Simulation summary

Within r²SCAN, the C54 TiSi2 (101) twin boundary with Mn substituting for Ti (1.24 solute atoms per nm², with a the shortest axis and c the longest) (remark: not checked against measurements) is found to have a lowest segregation energy relative to the same kind of site in bulk TiSi2 (negative if bound) of -0.06 eV.